DFT results

* Sn<sub>3</sub>AgTe<sub>4</sub> [No. 221]: DFT-r2SCAN shear modulus 22 GPa, Young's modulus 57 GPa
* In2Mo3O12 [C2/c]: DFT-r2SCAN shear modulus 22 GPa, Young's modulus 55 GPa
* BaPbAl<sub>4</sub>O<sub>14</sub>B<sub>4</sub> [No. 2]: DFT-r2SCAN shear modulus 27 GPa, Young's modulus 70 GPa
* CuSr<sub>2</sub>SIF<sub>2</sub> [No. 129]: DFT-r2SCAN shear modulus 17 GPa, Young's modulus 42 GPa